{"compound": "C13H14N2O6", "space_group": "P1", "method": "r²SCAN+rVV10", "electron mass (at 5° from a) [m_e]": 2.8, "electron mass (along [111]) [m_e]": 27}
{"compound": "Li3SmTb2Te6", "space_group": "C2/m", "method": "r²SCAN+rVV10", "electron mass (along b) [m_e]": 0.36, "electron mass (along a) [m_e]": 0.36, "electron mass (normal to the ab plane) [m_e]": 0.46}
{"compound": "BaAg2GeTeS3", "space_group": "P1", "method": "r²SCAN+rVV10", "electron mass (at 15° from [11−1]) [m_e]": 0.42, "electron mass (at 19° from the normal to the ab plane) [m_e]": 0.56, "electron mass (at 15° from [1−10]) [m_e]": 0.68}
{"compound": "Cs2SrI4", "space_group": "C2/m", "method": "r²SCAN+rVV10", "electron mass (along b) [m_e]": 0.35, "electron mass (at 13° from a) [m_e]": 0.59, "electron mass (at 13° from the normal to the ab plane) [m_e]": 1.8}
{"compound": "Eu(SCN)2", "space_group": "C2/c", "method": "r2SCAN meta-GGA", "electron mass (along b) [m_e]": 1.2, "electron mass (at 9° from the normal to the bc plane) [m_e]": 2.1, "electron mass (at 9° from c) [m_e]": 4.7}
{"compound": "Cs6HI3Cl2", "space_group": "C2/m", "method": "r²SCAN+rVV10", "electron mass (at 10° from a) [m_e]": 0.63, "electron mass (along b) [m_e]": 0.70, "electron mass (at 10° from the normal to the ab plane) [m_e]": 0.77}
{"compound": "C13H11ClN2O2", "space_group": "P-1", "method": "r²SCAN+rVV10", "electron mass (at 19° from a) [m_e]": 5.1, "electron mass (at 5° from [1−10]) [m_e]": 24}
{"compound": "Ti(SO3)2", "space_group": "P21/c", "method": "r²SCAN+U", "electron mass (normal to the bc plane) [m_e]": 1.8, "electron mass (along b) [m_e]": 2.6, "electron mass (along c) [m_e]": 3.8}
{"compound": "Ca2VN3", "space_group": "C2/c", "method": "r2SCAN meta-GGA", "electron mass (along a) [m_e]": 0.84, "electron mass (along b) [m_e]": 4.1}
{"compound": "AgNpO2(SeO3)", "space_group": "P-1", "method": "r2SCAN meta-GGA", "electron mass (at 2° from c) [m_e]": 5.9}
{"compound": "C18H20N2", "space_group": "P21/c", "method": "r²SCAN+rVV10", "electron mass (at 4° from the normal to the bc plane) [m_e]": 1.4, "electron mass (at 4° from c) [m_e]": 9.6, "electron mass (along b) [m_e]": 14}
{"compound": "double perovskite La2MgSnO6", "method": "r2SCAN meta-GGA", "electron mass (along b) [m_e]": 0.58, "electron mass (at 3° from the normal to the ab plane) [m_e]": 0.73, "electron mass (at 3° from a) [m_e]": 0.84}